Task: estimate the r²SCAN result for diffusion of Sn-site Ti via Sn vacancies in rutile SnO2 (P42/mnm, No. 136) (path: the lowest for long-range travel along one line, charge -4) (remark: not checked against measurements).
Answer: E_m(ΔV/V_0 = -1.5%, hydrostatic strain) 3.319 eV, E_m(ΔV/V_0 = +1.5%, hydrostatic strain) 3.305 eV, E_m at -2% biaxial (001) in-plane strain 3.321 eV, E_m at +2% biaxial (001) in-plane strain 3.139 eV, E_m under [100] uniaxial stress at -1% strain (most favourable orientation) 3.234 eV and E_m under [100] uniaxial stress at +1% strain (most favourable orientation) 3.222 eV

Task: estimate the HSE06 at r²SCAN's lattice result for F on O's site next to interstitial H in HfSiO4 (I41/amd) (charge 0, C1 symmetry).
Answer: d(H–Si) at the defect (96-atom host supercell, 1 k-point) 1.452 Å and d(F–H) at the defect (96-atom host supercell, 1 k-point) 2.011 Å

Task: estimate the GGA-PBEsol result for coherently strained Ta on Mo(100) (remark: the same calculation in r2SCAN+rVV10 missed its lab check on wetting).
Answer: energy per atom to add ML 1, referenced to strain-free bulk metal (negative if wetting) -0.33 eV, differential formation energy per atom of monolayer 2 (reference: unstrained bulk metal) -0.12 eV, differential formation energy per atom of monolayer 3 (reference: unstrained bulk metal) -0.13 eV, areal energy cost of depositing the first monolayer from the bulk metal (negative if favorable) -0.54 J m-2, E_b per atom at 1 ML vs. free atoms (positive = bound) 9.26 eV and overlayer-to-subsurface energy difference per atom, E_sub − E_surf, for the first ML capped by one substrate layer 0.13 eV

Task: estimate the ωB97M-V//ωB97X-D3(BJ) result for gaseous NbOCl⁺ (cation of: chlorooxoniobium).
Answer: 2S+1 (ground state) 2

Q: What does CCSD(T)//ωB97X-D3(BJ) give for the gas-phase electron-impact dissociative ionization ScH2(NH2) + e⁻ → NH2⁺ + ScH2 + 2e⁻ (remark: not checked against measurements)?
A: The 0 K thermochemical threshold energy is 15.70 eV.

Task: estimate the r²SCAN+rVV10 result for wurtzite Al0.75Sc0.25N with Be on 4.17% of the cation sites and O on 4.17% of the anion sites (stress-free, one quasi-random Al34Sc12Be2N46O2 cell, uniform polarization reversal through the layered hexagonal structure).
Answer: mean anion displacement between the two polarization states, relative to the cations 1.087 Å and path-averaged effective charge of an anion -2.95 e

Task: estimate the rev-vdW-DF2 result for Ir(acac)3 on Ir(111) with 11.2 preadsorbed Al atoms per nm² (1.61 nm² cell, acac: acetylacetonate) (remark: the search may have missed a lower arrangement of the layer).
Answer: max. C-C bond length (adsorbate) 1.51 Å, longest Ir-O bond length in the adsorbate 2.02 Å and longest C-O bond length in the adsorbate 1.29 Å

Task: estimate the optB88-vdW//rev-vdW-DF2 result for the reaction Ru(CH3C(CH)CHC(CH2)CH3)* → Ru* + CH3C(CH)CHC(CH2)CH3* on Ru(10-15) (remark: the same calculation in rev-vdW-DF2 missed its lab check; the barrier may be far too high, as the path may not begin at the reactant's lowest pose).
Answer: energy barrier for the surface reaction from the adsorbed initial state 1.44 eV

Q: What does ωB97M-V//r²SCAN+rVV10 give for HfCl4 on α-cristobalite SiO2(101) with 2.4 trimethylsiloxy and 2.4 OH groups per nm² (molecularly adsorbed at 0.61 per nm²) (remark: not checked against measurements; distant slab atoms move, so it may depend on the cell's size; one of several forms of this termination)?
A: The adsorption energy E_ads (negative = exothermic) is -1.15 eV.

Task: estimate the r²SCAN-D4//ωB97X-D3(BJ) result for gaseous CuO2 (name: copper dioxide) (remark: not checked against measurements; the double hybrid and the other functionals disagree).
Answer: anion vertical electron detachment energy (VEDE) 3.49 eV

Q: What does r²SCAN+rVV10 give for one CH4 molecule in a-Si4O5N2 (at rest in the deepest energy well of a single cell, centered 2.63 Å from the closest atom of the undisturbed matrix, with a closest contact of 2.17 Å between H and O) (remark: a learned potential made the glass)?
A: The highest harmonic frequency of the guest (host atoms fixed) is 3230 cm^-1, the harmonic vibrational frequency of the guest's 2nd highest mode with the glass atoms frozen is 3180 cm^-1, the guest harm. vib. freq. (3rd highest, glass fixed) is 3140 cm^-1, the guest harm. vib. freq. (4th highest, glass fixed) is 3040 cm^-1, the guest harm. vib. freq. (5th highest, glass fixed) is 1560 cm^-1 and the guest harm. vib. freq. (6th highest, glass fixed) is 1560 cm^-1.

Q: What does B2GP-PLYP-D3(BJ)//ωB97X-D3(BJ) give for gaseous MoCp(CO) (name: carbonyl(cyclopentadienyl)molybdenum) (remark: this method's mean absolute error is over its lab check's limit; a ground state's spin is unsure; spin-contaminated)?
A: The adiabatic ionization energy is 6.48 eV.

Task: estimate the ωB97M-V//ωB97X-D3(BJ) result for gaseous V(NH2)2⁻ (quintet, anion of: diamidovanadium) (remark: the triplet is spin-contaminated, so the true gap may differ much; a ground state's spin is unsure; the ion may have a lower form).
Answer: triplet energy relative to the quintet (without ZPE) -0.06 eV

Q: What does HISS give for S on O's site in monoclinic HfO2 (P21/c) (on the O site with 3 Hf neighbours at a mean 2.08 Å, net spin 0 μB at charge +2 and 1 μB at charge +1) (remark: it has rearranged away from the named sites; a lower electronic state was found; one charge is never the lowest (negative U); the carrier changes its orbital on the way; the host also self-traps holes; such barriers missed their lab check, and real ones can be far lower)?
A: The classical hole trapping barrier from configuration-coordinate potential energy curves, defect charge +1 before capture is 0.03 eV and the activation barrier for capture of a hole at charge +1, Marcus model is 0.03 eV.

Q: What does HSE06 on r²SCAN+rVV10 geometries give for polar Pca2₁ Hf0.5Zr0.5O2 containing Ga on 6.25% of cation sites together with compensating O-site vacancies on 1.56% of O sites (film orientation (111), biaxial strain -1%, one Hf15Zr15Ga2O63 SQS, switching path: uniform, polar ↔ spacer layer swap)?
A: The calculated band gap (at the transition state) is 5.2 eV.

Task: estimate the scalar-relativistic Hartree-Fock result for an isolated pair of neutral Na and Mg atoms (lowest electronic state found, relative to the separate atoms) (remark: not checked against measurements).
Answer: interaction energy at a separation of 1.4 Å 9.272 eV, interaction energy at a separation of 1.5 Å 7.294 eV, interaction energy at a separation of 1.6 Å 5.892 eV, interaction energy at a separation of 1.8 Å 4.021 eV, interaction energy at a separation of 2 Å 2.668 eV and interaction energy at a separation of 2.2 Å 1.712 eV

Task: estimate the r²SCAN molecular dynamics result for the Si knock-on in Si3N4 (182-atom β-Si3N4-type supercell at 0 K, struck atom bound to 4 nitrogen atoms, momentum transferred roughly 3° off the [10-10] direction and 51° off the direction of a bonded atom, along a line passing 1.1 Å from the silicon atom 2.8 Å further on).
Answer: peak displacement of the struck atom (11.9 eV recoil) 1.13 Å, peak displacement of the struck atom (14.3 eV recoil) 1.38 Å, peak displacement of the struck atom (17.2 eV recoil) 1.87 Å, peak displacement of the struck atom (20.6 eV recoil) 2.13 Å, peak displacement of the struck atom (24.8 eV recoil) 2.36 Å and peak displacement of the struck atom (29.7 eV recoil) 2.67 Å

Task: estimate the rev-vdW-DF2 result for gaseous Zn2C16H28O8, the dimer of Zn(C4H7O2)2 (C4H7O2 has SMILES CC(C)C(=O)[O-]) (from the crystal with space group P21, 4 formula units per primitive cell).
Answer: permanent dipole moment 0.89 D

Task: estimate the r²SCAN with half a core hole result for an O atom (neighbours Zn at 1.95 Å (which has 4 O), In at 2.09 Å (6 O), In at 2.16 Å (6 O), In at 2.26 Å (6 O)) in non-crystalline In–Ga–Zn oxide with [In]:[Ga]:[Zn] = 2:1:2 (defect-free quenched configuration #2, spectral broadening 1 eV, measured ZnO peak used as the energy calibration standard) (remark: such values missed their lab check; a learned potential made the glass).
Answer: O K-edge absorption onset at a cross section of 0.25 Mb 531.90 eV, normalized first moment of the O K-edge XAS spectrum over 528–548 eV 538.67 eV, position of the 1st of 2 absorption peaks at the O K edge 534.2 eV and O K-edge XAS peak position (peak 2 of 2) 539.8 eV

Q: What does HSE06-D3(BJ)//r²SCAN+rVV10 give for the reaction PH3(g) + H* → PH2* + H2(g) (exchange with a surface group; the two bonds swap partners) at a surface Ge atom on H-covered Ge(001)-2×1 (2.56 nm² cell) (remark: not checked against measurements)?
A: The activation barrier from the adsorbed state is 2.18 eV, the ΔE_TS with reactants at infinite separation as reference is 1.85 eV, the activation energy of the reverse reaction starting from the adsorbed products is 2.29 eV and the effective energy barrier including the desorption step (largest climb from any state to any later state) is 2.18 eV.

Task: estimate the harmonic transition-state theory on rev-vdW-DF2 result for the reaction AlH(CH3)F* → Al(CH3)F* + H* on Al/Ir-terminated IrAl(110) (remark: this method missed its lab check on barriers; a bond is so stretched that an adsorbate may be little more than its pieces; no saddle was found on the path).
Answer: log10(k_f/s⁻¹) at 200 °C 11.6, log10(k_f/s⁻¹) at 300 °C 12.0 and log10(k_f/s⁻¹) at 400 °C 12.3

Q: What does r²SCAN+rVV10 give for wurtzite AlN:Mg (12.5% of cation sites) with compensating N vacancies (4.17% of N sites) (no applied stress, one SQS realization with cell contents Al42Mg6N46)?
A: The effective coordination number around Al is 3.9, the average length of bonds to Al is 1.889 Å, the effective coordination number around Mg is 3.2, the average length of bonds to Mg is 1.994 Å, the effective coordination number around N is 3.9 and the average length of bonds to N is 1.897 Å.

Task: estimate the transition-state theory on HSE06-D3(BJ)//r²SCAN+rVV10 result for the reaction SiH4(g) → SiH3* + H* (dissociative adsorption) at the two atoms of one dimer (bare Ge and bare Ge) on clean (2×1)-reconstructed Ge0.875Sn0.125(001) under −1.9% epitaxial strain, matched to Ge (2.56 nm² surface cell) (remark: r2SCAN+rVV10 missed its lab check on barriers; one random arrangement of the alloy).
Answer: log10 of the reaction rate per free site in s⁻¹ from the gas at 1 Torr and 300 °C 0.9, log10 of the reaction rate per free site in s⁻¹ from the gas at 1 Torr and 400 °C 1.2, log10 of the reaction rate per free site in s⁻¹ from the gas at 1 Torr and 500 °C 1.5, log10 of the surface reaction rate constant in s⁻¹, starting from the adsorbed state, at 300 °C 6.5, log10 of the surface reaction rate constant in s⁻¹, starting from the adsorbed state, at 400 °C 7.3 and log10 of the surface reaction rate constant in s⁻¹, starting from the adsorbed state, at 500 °C 7.9

Task: estimate the r²SCAN+rVV10 result for an orthorhombic (Pca2_1) Hf0.5Zr0.5O2(001) ferroelectric capacitor with Ti-terminated TiN(111) electrodes at zero bias (8 cation planes thick, ordered alloy, rock-salt TiN strained to fit the film, abrupt single-domain model, polarization counted from cubic fluorite, with 1 O added for each outermost cation at its top interface, polarized toward the top interface, at the interface that the polarization points away from) (remark: not checked against measurements).
Answer: number of contacts per unit area between film Hf and electrode Ti atoms 12.6 per nm², smallest interatomic separation between film-side Hf and electrode-side Ti 2.92 Å and average length of interfacial contacts between Hf atoms of the film and Ti atoms of the electrode 3.39 Å